In2O3 (Ia-3) with B on 3.12% of the In sites (9.5×10²⁰ cm⁻³), periodic array of neutral dopants, site beside 6 O, at the undoped r2SCAN lattice, second-lowest competing form, moved to the site beside 6 O, site symmetry 1 by r2SCAN (remark: not checked against measurements) -> energy relative to the lowest-energy form with site symmetry 1 0.45 eV, average first-shell distance around boron 2.299 Å, d_min(B–NN) 1.382 Å, maximum nearest-neighbour distance of B 3.267 Å, displacement of the B atom from its ideal lattice site 1.13 Å
beta-Si3N4 (P63/m), Si on N's site next to Ti on Si's site, charge +2, Cs symmetry, atom: the defect's Si, with 4 N as neighbours by r2SCAN (remark: the ground state's spin is unsure) -> on-site IFC along the stiffest principal axis (rest of the lattice fixed) 52.1 eV/Å², on-site IFC (intermediate axis, other atoms fixed) 35.1 eV/Å², on-site IFC (softest axis, other atoms fixed) 14.0 eV/Å²
hexagonal La2O3 (P-3m1), Ge replacing La adjacent to Ge replacing La, charge +1, spin 1/2, about C1 symmetry, nucleus: Ge with 3 O at 1.80 to 1.87 Å, part of the defect and with the most spin by PBEsol on HSE06 geometries (remark: this charge is never the stable one; the isotropic part lacks core polarization) -> isotropic hyperfine coupling A_iso of the ⁷³Ge nucleus -570 MHz, b(⁷³Ge) (hyperfine tensor with A∥ = a + 2b) -15.8 MHz
the gas-phase dissociative ionization e⁻ + Ge(allyl)Cl3 → GeCl3 + allyl⁺ + 2 e⁻ by CCSD(T)//ωB97X-D3(BJ) (remark: not checked against measurements) -> thermodynamic energy threshold E_thr at 0 K 10.90 eV
bare Co(0001) slab, Cl atom (bonded to W) of intact adsorbed WCl5, coverage 1.19 per nm² by RPBE ΔSCF on r2SCAN+rVV10 geometries (remark: its lab check passed, but had no case like this; a charge-transfer final state, so the main line may lie higher) -> binding energy of the Cl 2p3/2 photoemission line (zero at the Fermi level, calibrated using one measured line) 197.84 eV
clean m-ZrO2(001), C atom (in C5H7O2; bonded to H and 2 C) of reacted acetylacetone (enol) (split into C5H7O2 (on Zr) and H (on O)), coverage 0.93 per nm² by r2SCAN on r2SCAN+rVV10 geometries (remark: the surface is metastable, as it has a lower form; other products may be lower) -> C Bader charge (ground state) 0.00 e, q_Bader(C) with the core hole (hole charge included) -1.26 e, extra electrons in the adsorbate's Bader volumes with the core hole relative to the ground state (overestimate of charge transfer) 0.16
4H-SiC, Al replacing Si adjacent to B replacing C, in its lowest form at each charge by HSE06 (remark: its two charges lie on unlike sites or axes; a charge isn't stable at this strain; not checked against measurements) -> CTL (+4/0) referenced to the valence band edge, +2% in-plane biaxial strain on (001) -0.035 eV
α-quartz SiO2 (P3_221), C replacing Si adjacent to Sn replacing Si, in its lowest form at each charge by r2SCAN (remark: not checked against measurements) -> algebraically smallest eigenvalue of P_ij, the elastic dipole tensor, in the 0 charge state (positive if the crystal expands) -7.6 eV, P_2 (q = 0), elastic dipole tensor eigenvalue with P_1 ≤ P_2 ≤ P_3 (positive for expansion) -3.1 eV, highest principal component of the elastic dipole tensor, P_max (charge state 0, positive for expansion of the host) 1.8 eV
monoclinic HfO2 (P21/c) alloyed with Mg and Ta at 3.12% and 6.25% of the metal sites, respectively, stress-free, one quasi-random Hf29Ta2MgO64 cell by LDA (remark: not checked against measurements) -> calculated band gap (counting any defect levels) 3.57 eV
near-interface Si dangling bond with two O and one Si back-bonds at SiO2 on Si(001) (model 2), 0.9 Å into the amorphous SiO2 from interface 1, total charge 0, reaction: Si-F + H2O → Si-OH + HF by HISS (remark: one path at one site in one model; not checked against measurements) -> energy of the initial state with respect to a lone neutral passivated site and a free H2O molecule -0.11 eV, TS energy vs. isolated neutral passivated site + H2O(g) 1.36 eV
supported Sn_4 cluster on 1L HfS2 (1T polytype), lowest form found, unreacted with the surface by r2SCAN+rVV10 (remark: this method missed its lab check) -> energy per atom to break the cluster up completely into isolated adatoms on the surface 0.65 eV, binding energy of one atom to the rest of the adsorbed cluster, relative to an isolated adatom (positive if bound) 1.61 eV, cohesive energy per atom of the adsorbed cluster, including its bonding to the surface, vs. free atoms (positive = bound) 2.64 eV, energy to split into supported clusters of 2 and 2 atoms 2.27 eV
H interstitial near SiO2 on polar-face 4H-SiC, 3.1 Å into the amorphous SiO2 from interface 2, the C face, (000-1), of 4H-SiC against SiO2, bonded to 1 O at charge +1, bonded to 1 O at charge -1 by HSE06 (remark: one site in one model; its rebonding leaves an atom further out short of a bond; the H stays a proton, with its electrons on the stack's own atoms; this method missed its lab check) -> defect effective U parameter centered on charge state 0 1.74 eV
the reaction HCOOH* → CHOH* + O* on Ru(0001) precovered with 2.9 PF3 per nm², 1.02 nm² cell by harmonic transition-state theory on rev-vdW-DF2 (remark: this method missed its lab check on clean surfaces' barriers; any barrier to entering the layer is left out) -> log10 of the reactive sticking coefficient at 300 °C, neglecting site blocking by the layer -3.0
surface reaction SiHCl3(ads) → SiHCl2(ads) + Cl(ads) on Co/Si-terminated CoSi(100) initially covered with CO at 3.4 per nm², 1.17 nm² cell by RPBE//rev-vdW-DF2 (remark: only an estimate, as no saddle converged) -> reverse activation energy relative to the separately adsorbed products 0.57 eV, transition-state energy relative to the gas-phase reactant 0.06 eV
N/Si(100), coverage 6.8 N nm⁻², adsorbed on the clean p(2×2) buckled-dimer reconstruction, 1.18 nm² cell by r2SCAN+rVV10 (remark: a rebuilt layer, which a real surface needn't reach; this method missed its lab check on level shifts) -> modification-induced vacuum level shift, measured against the potential deep inside the slab 0.19 eV
ZnTe (F-43m), Br on Te's site, in the growth that favours it most, with chemical potentials relative to the elements of -1.52 eV for Br and -1.07 eV for Te by r2SCAN+rVV10 with HSE06 band edges (remark: not checked against measurements) -> formation energy at the VBM for charge state +1 -0.34 eV, formation energy at the VBM for charge state 0 1.95 eV, formation energy at the VBM for charge state -1 3.37 eV, E_form (E_F at midgap) 0.82 eV
β-Ga2O3 (C2/m), Li replacing Ga adjacent to N replacing O, charge +1, spin 1, on the Ga site with 4 O at a mean 1.84 Å and the O site with 3 Ga at a mean 1.91 Å, about C1 symmetry by r2SCAN on HSE06 geometries -> net spin magnetization summed over all Ga sites 0.07 electrons, net spin magnetization summed over all Li sites 0.01 electrons, net spin magnetization summed over all N sites 1.38 electrons, net spin magnetization summed over all O sites 0.54 electrons
one Br atom on free-standing graphene with a 21.8° tilt boundary of pentagons and heptagons by RPBE-D3(0) on r2SCAN+rVV10 geometries (remark: r2SCAN+rVV10 missed the one such barrier measured; bonds of the sheet break open; a lower site may be missing; the atom probably desorbs more easily than it passes; partly strain, at r2SCAN+rVV10's lattice constant) -> penetration barrier through the sheet from the landing site 9.85 eV
zincblende GaAs, Be replacing Ga adjacent to an As vacancy, charge 0, atom: Ga with 3 As at 2.50 to 2.62 Å and 1 Ga at 2.94 Å, 2.0 Å from the defect by PBEsol ΔSCF on r2SCAN geometries (remark: such values missed their lab check, which had only other elements; one k-point can split like atoms by about 0.3 eV) -> Ga 2p binding energy shift with respect to the pristine bulk -0.18 eV
a free-standing (100) film of 6 cation layers cut from polar orthorhombic (Pca21) Hf0.5Zr0.5O2, polar axis c, Hf and Zr in alternate planes, with 1 HF taken up on each face per 26 Å² cell by r2SCAN+rVV10 (remark: not checked against measurements; the bare film is only metastable) -> binding energy per adsorbed HF relative to the pristine film (negative for favorable binding) -2.566 eV
cuprite Cu2O, Cl replacing O adjacent to an O vacancy, in its lowest form at each charge by HSEsol (remark: not checked against measurements) -> (0/-) charge transition level above the VBM 1.39 eV, d(E_T − E_V)/dp, 0/-1 level -14 meV/GPa, pressure coefficient of E_C − ε(0/-1) 37 meV/GPa
AlN (F-43m), Sb_Al at the (111) intrinsic stacking fault, charge 0, relative to its site in the bulk by HSE06 on r2SCAN geometries (VASP) (remark: not checked against measurements) -> segregation energy in a hexagonally stacked layer 0.3 Å from the fault centre towards the cation face 0.449 eV, relative defect energy ΔE at a hexagonal (h) site 2.2 Å from the fault mid-plane towards the anion-polar face 0.151 eV, site energy at 4.7 Å from the fault center toward the anion face (cubic stacking) 0.014 eV
dissociation of adsorbed NO into adsorbed N and O on Al-terminated Ni2Al3(10-11) by harmonic transition-state theory on r2SCAN+rVV10//rev-vdW-DF2 (remark: the same calculation in rev-vdW-DF2 missed its lab check on barriers) -> log10 of the forward rate constant in s⁻¹ at 200 °C 12.3, log10 of the forward rate constant in s⁻¹ at 300 °C 12.4, log10 of the forward rate constant in s⁻¹ at 400 °C 12.5, common logarithm of the rate constant of the back reaction in s⁻¹ per site, at 300 °C and unit coverages -20.5
aminated monoclinic HfO2(001) with 3.8 bridging NH2 and 3.8 bridging OH per square nanometre, band of the bend of OH bonded to two Hf and Mo (the higher in wavenumber of 2 such; one mode per cell) at the reacting site after the step N-H* + MoO2Cl2 → N-MoO2Cl* + HCl, 1.1 nm² cell by r2SCAN+rVV10 (remark: not checked against measurements; the product may have lower forms) -> IR band intensity per simulation cell (electric field along the surface normal) 0.4 km/mol